Computed values

Ru in P63/mmc, free-standing 0.64 nm thick (0001) film, 3 atomic layers, 300 K, current along [1-100]; RPBE on rescaled r²SCAN geometries (remark: not checked against measurements); G$_{ball}$/W: 13.1 G₀/nm; ballistic electrical conductance divided by cross-section area: 1.57 ×10¹⁵ S/m²; conductance per unit cross section relative to bulk in the ballistic limit: 1.13; CRTA conductivity divided by the bulk value at identical τ: 0.959
Ta in Im-3m, free-standing 1.15 nm thick (111) film, 12 atomic layers, 300 K, current along [10-1]; PBEsol on rescaled r²SCAN geometries (remark: not checked against measurements; functionals differ widely on its moments); ballistic-limit G/W (chemical potential shift Δμ = -0.2 eV): 10.8 G₀/nm; ballistic-limit G/W (chemical potential shift Δμ = -0.1 eV): 9.04 G₀/nm; ballistic-limit G/W (chemical potential shift Δμ = +0.1 eV): 7.07 G₀/nm; ballistic-limit G/W (chemical potential shift Δμ = +0.2 eV): 7.28 G₀/nm
NiSi2 in Fm-3m, free-standing 0.72 nm thick (100) film, 5 atomic layers, both faces Si-terminated, 300 K, current along [011]; r2SCAN (remark: not checked against measurements); G$_{ball}$/W: 9.07 G₀/nm; ballistic electrical conductance divided by cross-section area: 0.980 ×10¹⁵ S/m²; conductance per unit cross section relative to bulk in the ballistic limit: 1.78; CRTA conductivity divided by the bulk value at identical τ: 2.37
cubic ruthenium aluminide (RuAl) in Pm$\bar{3}$m, freestanding 0.75 nm thick membrane with (100) surface orientation, made, 5 atomic layers thick, Al-terminated top and bottom, top side covered with 5.6 ordered F adatoms per nm², current in the [011] direction at 300 K; RPBE on rescaled r²SCAN geometries (remark: not checked against measurements); G$_{ball}$/W: 5.91 G₀/nm; ballistic electrical conductance divided by cross-section area: 0.606 ×10¹⁵ S/m²; conductance per unit cross section relative to bulk in the ballistic limit: 0.457; CRTA conductivity divided by the bulk value at identical τ: 0.447; ballistic conductance relative to the clean film along the same crystal direction: 1.31
Mo in Im-3m, free-standing 0.63 nm thick (100) film, 4 atomic layers, 300 K, current along [001]; r2SCAN (remark: not checked against measurements; magnetic here, unlike the bulk, perhaps spuriously; functionals differ widely on its moments); ballistic-limit G/W (chemical potential shift Δμ = -0.2 eV): 11.0 G₀/nm; ballistic-limit G/W (chemical potential shift Δμ = -0.1 eV): 10.2 G₀/nm; ballistic-limit G/W (chemical potential shift Δμ = +0.1 eV): 9.35 G₀/nm; ballistic-limit G/W (chemical potential shift Δμ = +0.2 eV): 8.76 G₀/nm
hexagonal cobalt (Co) in P6$_{3}$/mmc, freestanding 0.74 nm thick membrane with (11$\bar{2}$0) surface orientation, made, at 300 K, for charge transport in the [1$\bar{1}$00] direction in a slab of 6 atomic planes; PBEsol (remark: not checked against measurements); G$_{ball}$/W: 7.77 G₀/nm; ballistic electrical conductance divided by cross-section area: 0.818 ×10¹⁵ S/m²; conductance per unit cross section relative to bulk in the ballistic limit: 0.752; CRTA conductivity divided by the bulk value at identical τ: 0.847; G↑/(G↑ + G↓) in the ballistic limit (↑ = majority spin): 58 %
cubic tungsten (W) in Im$\bar{3}$m, freestanding 3.02 nm thick membrane with (111) surface orientation, made, at 300 K, for charge transport in the [10$\bar{1}$] direction in a slab of 33 atomic planes; PBEsol on rescaled r²SCAN geometries (remark: not checked against measurements); G$_{ball}$/W: 17.3 G₀/nm; ballistic electrical conductance divided by cross-section area: 0.446 ×10¹⁵ S/m²; conductance per unit cross section relative to bulk in the ballistic limit: 0.492; CRTA conductivity divided by the bulk value at identical τ: 0.249
tetragonal tungsten disilicide (WSi$_{2}$) in I4/mmm, freestanding 1.19 nm thick membrane with (101) surface orientation, made, atomic layers: 12, termination: Si on W (both faces), unrelaxed first interlayer spacing: 0.99 Å, temperature: 300 K, current direction: [010]; r2SCAN (remark: not checked against measurements); ballistic-limit G/W (chemical potential shift Δμ = -0.2 eV): 9.08 G₀/nm; ballistic-limit G/W (chemical potential shift Δμ = -0.1 eV): 8.37 G₀/nm; ballistic-limit G/W (chemical potential shift Δμ = +0.1 eV): 6.77 G₀/nm; ballistic-limit G/W (chemical potential shift Δμ = +0.2 eV): 5.39 G₀/nm
cubic iridium (Ir) in Fm$\bar{3}$m, freestanding 0.67 nm thick membrane with (111) surface orientation, made, slab of 3 atomic layers, ordered N adlayer (7.8 atoms/nm²) on the top surface, 300 K, transport along [1$\bar{2}$1]; RPBE on rescaled r²SCAN geometries (remark: not checked against measurements); G$_{ball}$/W: 11.4 G₀/nm; ballistic electrical conductance divided by cross-section area: 1.31 ×10¹⁵ S/m²; conductance per unit cross section relative to bulk in the ballistic limit: 0.666; CRTA conductivity divided by the bulk value at identical τ: 0.432; ballistic conductance relative to the clean film along the same crystal direction: 0.652
cubic rhodium aluminide (RhAl) in Pm$\bar{3}$m, freestanding 0.63 nm thick membrane with (110) surface orientation, made, slab of 3 atomic layers, ordered O adlayer (8 atoms/nm²) on the top surface, 300 K, transport along [1$\bar{1}$0]; PBEsol on rescaled r²SCAN geometries (remark: not checked against measurements); G$_{ball}$/W: 3.10 G₀/nm; ballistic electrical conductance divided by cross-section area: 0.381 ×10¹⁵ S/m²; conductance per unit cross section relative to bulk in the ballistic limit: 0.901; CRTA conductivity divided by the bulk value at identical τ: 0.305; ballistic conductance relative to the clean film along the same crystal direction: 0.567
cubic zirconium nitride (ZrN) in Fm$\bar{3}$m, freestanding 1.37 nm thick membrane with (100) surface orientation, made, at 300 K, for charge transport in the [011] direction in a slab of 6 atomic planes; PBEsol on rescaled r²SCAN geometries (remark: not checked against measurements); ballistic-limit G/W (chemical potential shift Δμ = -0.2 eV): 16.6 G₀/nm; ballistic-limit G/W (chemical potential shift Δμ = -0.1 eV): 16.5 G₀/nm; ballistic-limit G/W (chemical potential shift Δμ = +0.1 eV): 16.9 G₀/nm; ballistic-limit G/W (chemical potential shift Δμ = +0.2 eV): 17.9 G₀/nm
hexagonal molybdenum phosphide (MoP) in P$\bar{6}$m2, freestanding 0.56 nm thick membrane with (10$\bar{1}$0) surface orientation, made, P-terminated upper face, dissimilar lower face, 4 atomic layers, I ∥ [1$\bar{2}$10] at 300 K; PBEsol on rescaled r²SCAN geometries (remark: not checked against measurements); ballistic-limit G/W (chemical potential shift Δμ = -0.2 eV): 4.52 G₀/nm; ballistic-limit G/W (chemical potential shift Δμ = -0.1 eV): 4.10 G₀/nm; ballistic-limit G/W (chemical potential shift Δμ = +0.1 eV): 4.05 G₀/nm; ballistic-limit G/W (chemical potential shift Δμ = +0.2 eV): 4.48 G₀/nm
cubic cobalt aluminide (CoAl) in Pm$\bar{3}$m, freestanding 2.99 nm thick membrane with (110) surface orientation, made, at 300 K, for charge transport in the [001] direction in a slab of 15 atomic planes; RPBE on rescaled PBEsol geometries (remark: not checked against measurements); G$_{ball}$/W: 19.7 G₀/nm; ballistic electrical conductance divided by cross-section area: 0.500 ×10¹⁵ S/m²; conductance per unit cross section relative to bulk in the ballistic limit: 1.07; CRTA conductivity divided by the bulk value at identical τ: 0.862
cubic cobalt disilicide (CoSi$_{2}$) in Fm$\bar{3}$m, freestanding 0.75 nm thick membrane with (110) surface orientation, made, slab of 4 atomic layers, ordered O adlayer (5 atoms/nm²) on the top surface, 300 K, transport along [1$\bar{1}$0]; r2SCAN (remark: not checked against measurements); G$_{ball}$/W: 6.10 G₀/nm; ballistic electrical conductance divided by cross-section area: 0.629 ×10¹⁵ S/m²; conductance per unit cross section relative to bulk in the ballistic limit: 0.787; CRTA conductivity divided by the bulk value at identical τ: 0.532; ballistic conductance relative to the clean film along the same crystal direction: 0.840
orthorhombic nickel monosilicide (NiSi) in Pnma, freestanding 3.06 nm thick membrane with (001) surface orientation, made, atomic layers: 44, termination: Si on Ni (both faces), unrelaxed first interlayer spacing: 0.59 Å, temperature: 300 K, current direction: [100]; RPBE on rescaled r²SCAN geometries (remark: not checked against measurements; a slightly lower magnetic state may exist); ballistic-limit G/W (chemical potential shift Δμ = -0.2 eV): 18.9 G₀/nm; ballistic-limit G/W (chemical potential shift Δμ = -0.1 eV): 20.3 G₀/nm; ballistic-limit G/W (chemical potential shift Δμ = +0.1 eV): 21.8 G₀/nm; ballistic-limit G/W (chemical potential shift Δμ = +0.2 eV): 24.4 G₀/nm
Mo2N in I41/amd, free-standing 0.43 nm thick (100) film, 2 atomic layers, 300 K, current along [010]; PBEsol on rescaled r²SCAN geometries (remark: not checked against measurements); G$_{ball}$/W: 6.98 G₀/nm; ballistic electrical conductance divided by cross-section area: 1.28 ×10¹⁵ S/m²; conductance per unit cross section relative to bulk in the ballistic limit: 1.34; CRTA conductivity divided by the bulk value at identical τ: 1.23
RhSi in P213, free-standing 0.81 nm thick (111) film, 12 atomic layers, unlike faces with the top one Rh-terminated and cut 0.81 Å above the next Si layer, 300 K, current along [10-1]; RPBE on rescaled r²SCAN geometries (remark: not checked against measurements; very sensitive to the Fermi level); ballistic-limit G/W (chemical potential shift Δμ = -0.2 eV): 2.75 G₀/nm; ballistic-limit G/W (chemical potential shift Δμ = -0.1 eV): 3.61 G₀/nm; ballistic-limit G/W (chemical potential shift Δμ = +0.1 eV): 1.03 G₀/nm; ballistic-limit G/W (chemical potential shift Δμ = +0.2 eV): 0.150 G₀/nm
cubic aluminum (Al) in Fm$\bar{3}$m, freestanding 0.69 nm thick membrane with (111) surface orientation, made, slab of 3 atomic layers, ordered O adlayer (7.3 atoms/nm²) on the top surface, 300 K, transport along [10$\bar{1}$]; PBEsol on rescaled r²SCAN geometries (remark: not checked against measurements); G$_{ball}$/W: 6.01 G₀/nm; ballistic electrical conductance divided by cross-section area: 0.669 ×10¹⁵ S/m²; conductance per unit cross section relative to bulk in the ballistic limit: 0.460; CRTA conductivity divided by the bulk value at identical τ: 0.258; ballistic conductance relative to the clean film along the same crystal direction: 0.543
Os in P63/mmc, free-standing 1.9 nm thick (10-10) film, 16 atomic layers, both faces Os-terminated and cut 0.79 Å above the next layer, 300 K, current along [0001]; r2SCAN (remark: not checked against measurements; magnetic here, unlike the bulk, perhaps spuriously; functionals differ widely on its moments); ballistic-limit G/W (chemical potential shift Δμ = -0.2 eV): 26.4 G₀/nm; ballistic-limit G/W (chemical potential shift Δμ = -0.1 eV): 25.2 G₀/nm; ballistic-limit G/W (chemical potential shift Δμ = +0.1 eV): 23.6 G₀/nm; ballistic-limit G/W (chemical potential shift Δμ = +0.2 eV): 22.8 G₀/nm
TiSi2 in Fddd, free-standing 0.5 nm thick (111) film, with a the shortest axis and c the longest, 8 atomic layers, both faces Si-terminated and cut 0.28 Å above the next Si layer, 300 K, current along [10-1]; RPBE on rescaled r²SCAN geometries (remark: not checked against measurements; partly reconstructed from the ideal cut); G$_{ball}$/W: 3.26 G₀/nm; ballistic electrical conductance divided by cross-section area: 0.505 ×10¹⁵ S/m²; conductance per unit cross section relative to bulk in the ballistic limit: 0.877; CRTA conductivity divided by the bulk value at identical τ: 0.558
cubic AlPt in P2$_{1}$3, freestanding 0.49 nm thick membrane with (100) surface orientation, made, at 300 K, transport along the better-conducting in-plane <100> axis, 4 atomic layers thick, two Al/Pt surfaces each cut 0.92 Å above the adjacent Al/Pt layer; r2SCAN (remark: not checked against measurements); G$_{ball}$/W: 4.24 G₀/nm; ballistic electrical conductance divided by cross-section area: 0.674 ×10¹⁵ S/m²; conductance per unit cross section relative to bulk in the ballistic limit: 3.33; CRTA conductivity divided by the bulk value at identical τ: 4.01
Cu in Fm-3m, free-standing 3.1 nm thick (111) film, 15 atomic layers, with 9 H atoms/nm² adsorbed in an ordered layer on the top face, 300 K, current along [1-21]; PBEsol on rescaled r²SCAN geometries (remark: not checked against measurements); G$_{ball}$/W: 36.0 G₀/nm; ballistic electrical conductance divided by cross-section area: 0.905 ×10¹⁵ S/m²; conductance per unit cross section relative to bulk in the ballistic limit: 0.796; CRTA conductivity divided by the bulk value at identical τ: 0.602; ballistic conductance relative to the clean film along the same crystal direction: 0.826
Rh in Fm-3m, free-standing 1.14 nm thick (100) film, 6 atomic layers, with 6.9 F atoms/nm² adsorbed in an ordered layer on the top face, 300 K, current along [011]; RPBE on rescaled r²SCAN geometries (remark: not checked against measurements); ballistic-limit G/W (chemical potential shift Δμ = -0.2 eV): 20.5 G₀/nm; ballistic-limit G/W (chemical potential shift Δμ = -0.1 eV): 19.6 G₀/nm; ballistic-limit G/W (chemical potential shift Δμ = +0.1 eV): 17.7 G₀/nm; ballistic-limit G/W (chemical potential shift Δμ = +0.2 eV): 17.9 G₀/nm
tetragonal niobium arsenide (NbAs) in I4$_{1}$md, freestanding 0.59 nm thick membrane with (001) surface orientation, made, asymmetric slab of 4 atomic layers, ordered N adlayer (8.3 atoms/nm²) on the Nb-terminated top surface, 300 K, transport along the lower-conductivity in-plane <100> direction; PBEsol on rescaled r²SCAN geometries (remark: not checked against measurements); G$_{ball}$/W: 5.27 G₀/nm; ballistic electrical conductance divided by cross-section area: 0.699 ×10¹⁵ S/m²; conductance per unit cross section relative to bulk in the ballistic limit: 12.9; CRTA conductivity divided by the bulk value at identical τ: 6.98; ballistic conductance relative to the clean film along the same crystal direction: 1.32